| Compound | Space group | Case | Method | Result |
|---|---|---|---|---|
| trigonal B2CTe | P3m1, no. 156 | two-dimensional (2D) nanosheet, 2-layer | vdW-DF2 | calculated energy gap 0.00 eV |
| indium(III) nitride | - | (110) thin film, approx. thickness 11 Å, Al instead of the outermost In | LAK | conduction band minimum below the vacuum level 4.72 eV |